Computed values

With r2SCAN on HSE06 geometries, we obtain for a H–Cl defect pair (H_{i}–Cl_{O}) in monoclinic zirconia (+1 charge state, spin-1/2, at the O site with 3 Zr neighbors at an average distance of 2.09 Å, near-C1 symmetry) (remark: this charge is never the stable one) a total spin-up minus spin-down population of the Cl atoms of 0.02 electrons, a total spin-up minus spin-down population of the H atoms of 0.03 electrons, a total spin-up minus spin-down population of the O atoms of 0.26 electrons and a total spin-up minus spin-down population of the Zr atoms of 0.69 electrons.